First-principles data

Crystal; Space group; System; Theory; Result
Ru4AlGe3 (103) surface; P4/mmm, tetragonal; -; r²SCAN; surface formation energy 1.84 J/m2
ScGe2; Cmcm, orthorhombic; -; r²SCAN+rVV10; formation energy per atom -0.61 eV/atom
M'-LuTaO4; P2/c; (010) surface; the study of adsorption in HSE06 (starting from r²SCAN's structures); "E_ads of H2O (HSE06) -0.84 eV; E_ads of NH3 (HSE06) -0.83 eV; E_ads(H2O) − E_ads(NH3) (HSE06) -0.01 eV"
ZnC4N2H14Cl4; P21/c; -; r²SCAN+D4; bulk modulus 24 GPa